{"formula": "Bi4Sb2Se3Te6", "sg": "P3m1", "case": "neutral selenium-on-tellurium antisite (SeTe) (site 3 of 6), 60-atom cell, chemical potentials of the pure elements", "xc": "r2SCAN+D3(BJ)", "defect formation enthalpy ΔHf [eV]": -0.1}
{"formula": "Al3Ga3N5P", "sg": "Pm", "case": "neutral nitrogen-site vacancy (VN) (site 4 of 5), 24-atom cell, chemical potentials of the pure elements", "xc": "MACE-MPA-0 (machine-learned potential)", "defect formation enthalpy ΔHf [eV]": 3.0}
{"formula": "Al4CN2O", "sg": "I-42m", "case": "neutral carbon-on-nitrogen antisite (CN), 40-atom cell, chemical potentials of the pure elements", "xc": "r2SCAN", "defect formation enthalpy ΔHf [eV]": 4.4}
{"formula": "Nb4WSe10", "sg": "Cm", "case": "neutral Nb vacancy (site 4 of 4), 45-atom cell, from the pure elements", "xc": "SCAN+rVV10", "remark": "doubtful: it includes the strain energy of another functional's geometry", "defect formation enthalpy ΔHf [eV]": 4.9}
{"formula": "AgBa6N", "sg": "R-3", "case": "neutral hydrogen at an interstitial site (H(i)), 32-atom cell, chemical potentials of the pure elements", "xc": "GAM", "remark": "doubtful: it includes the strain energy of another functional's geometry", "defect formation enthalpy ΔHf [eV]": -0.3}
{"formula": "GaTi2C", "sg": "R-3m", "case": "neutral gallium-on-carbon antisite (GaC), 28-atom cell, chemical potentials of the pure elements", "xc": "SevenNet-l3i5 (machine-learned potential)", "defect formation enthalpy ΔHf [eV]": 3.5}
{"formula": "Pt3Cu", "sg": "Cmmm", "case": "neutral Cu-on-Pt antisite (next to 2 Cu and 10 Pt), 32-atom cell, Pt-rich", "xc": "HSE06", "remark": "doubtful: it includes the strain energy of another functional's geometry", "defect formation enthalpy ΔHf [eV]": 0.8}
{"formula": "SnBa2Te3", "sg": "P-3m1", "case": "neutral lithium at an interstitial site (Li(i)), 24-atom cell, chemical potentials of the pure elements", "xc": "r2SCAN", "defect formation enthalpy ΔHf [eV]": 0.0}